{"formula": "Zr₂Sb₂N", "sg": "P3̄m1", "xc": "DFT-r2SCAN", "shear elastic modulus [GPa]": 25, "Young modulus [GPa]": 63}
{"formula": "CuNiMnO₄ (copper nickel manganese oxide)", "sg": "P4₁22", "xc": "r²SCAN+U", "shear elastic modulus [GPa]": 64, "Young modulus [GPa]": 171}